Simulation summary

Within MACE-MPA-0 (machine-learned potential), trigonal Ti₂Ta₂NiCo₆ [P3m1] is found to have a lowest zone-center optical phonon frequency (negative if imaginary) of 53.64 cm^-1. Within GGA-PBEsol, monoclinic ordered KAlS₁.₅Te₀.₅ [C2] is found to have a lowest zone-center optical phonon frequency (negative if imaginary) of 47.98 cm^-1, a one-third of the trace of the high-frequency dielectric tensor of 4.457 and a static refractive index n(0) averaged over directions of 2.111. Within AM05, rocksalt PbS (ε_biax = +1% in the (110) plane) is found to have a lowest zone-center optical phonon frequency (negative if imaginary) of 33.28 cm^-1. Within PET-OMat-S (machine-learned potential), tetragonal Al₅PtNi₄ [P4/mmm] is found to have a lowest zone-center optical phonon frequency (negative if imaginary) of 62.15 cm^-1.